First-principles data

[HSE06] ScAgS₂ (P3m1, trigonal): calculated electronic band gap = 2.61 eV
[PBEsol] Mn₂As (P4/nmm, tetragonal), +2% strain applied along the [100] axis: calculated electronic band gap = 0.00 eV
[PBE0] In₂AlGaS₄ (P1, triclinic): calculated electronic band gap = 1.86 eV
[PBEsol] LiHgBiF₆ (P3, trigonal): calculated electronic band gap = 3.06 eV
[rMS-RPBEl] InAl₂N₃ (P-3m1, trigonal), +3% strain applied along the [1-100] axis: calculated electronic band gap = 2.47 eV
[PBEsol] SrZnCdF6 (P312): calculated electronic band gap = 4.14 eV
[r2SCAN] Rh₂ZnIn (P4/mmm, tetragonal), +1% biaxial strain parallel to (110): calculated electronic band gap = 0.00 eV
[HSE06] CsLaO₂ (P6₃/mmc, hexagonal): calculated electronic band gap = 4.24 eV
[MS2] Mg2RuPtCu4 (I4/mmm): calculated electronic band gap = 0.00 eV
[HSE06] SnNb₃C₂Ge₂ (Pmm2, orthorhombic): calculated electronic band gap = 0.00 eV
[HSE06] Pb₅S₂Se₂Te (R3m, rhombohedral), +2% strain applied along the [0001] axis: calculated electronic band gap = 0.84 eV
[HSE06+D3(BJ)] K₃Ga₃S₃Te₂Se (P31m, trigonal): calculated electronic band gap = 0.00 eV
[r2SCAN] MgZn₄Se₃Te₂ (R3m, rhombohedral), -1% biaxial strain parallel to (0001): calculated electronic band gap = 1.11 eV
[HSE06] Ti₂Ru₃P₂ (R3m, rhombohedral): calculated electronic band gap = 1.10 eV
[LDA] TiMo₂Si₆ (C222, orthorhombic): calculated electronic band gap = 0.00 eV
[WC] ilmenite-type NaMnCl₃: calculated electronic band gap = 2.29 eV
[HSE06] AcSBr (P4/nmm, tetragonal): calculated electronic band gap = 4.16 eV
[GAM] CsSrCO₃F (P-6m2, hexagonal): calculated electronic band gap = 4.09 eV
[PBEsol] InMnP (P4/nmm, tetragonal): calculated electronic band gap = 0.00 eV
[WC] Na₂CdSnS₄ (I-4, tetragonal), shear strain of +3.38% between the [110] and [001] directions: calculated electronic band gap = 1.87 eV
[r2SCAN0] BaBeSbH (P3m1, trigonal), fixed SrBeSbH cell: calculated electronic band gap = 2.69 eV
[MGGAC] MgCd2Se3 (Cmc21), -1% biaxial strain in the (001) plane: calculated electronic band gap = 2.57 eV
[evGW0@r2SCAN] Be₃CdSe₄ (P-43m, cubic): calculated electronic band gap = 3.83 eV
[optB88-vdW] ZnAl₂O₄ spinel, -3% biaxial strain parallel to (110), zero out-of-plane strain: calculated electronic band gap = 4.36 eV